- MgCdCr₄O₈ in F4̄3m, #216: r2SCAN+U electron DOS mass mde 2.1 mₑ, conduction-band effective DOS at room temperature 7.4e+19 cm^-3, separation between the lowest conduction band and the next one of the same spin 0.00 eV, mh* 3.2 mₑ, valence band DOS mass 4.4 mₑ, effective density of states in the valence band at room temperature 2.4e+20 cm^-3
- Pb₂MnWO₆ in Fm3̄m, #225: r2SCAN+U electron DOS mass mde 2.7 mₑ, conduction-band effective DOS at room temperature 1.1e+20 cm^-3, separation between the lowest conduction band and the next one of the same spin 0.00 eV, mh* 11 mₑ, valence band DOS mass 18 mₑ, effective density of states in the valence band at room temperature 1.9e+21 cm^-3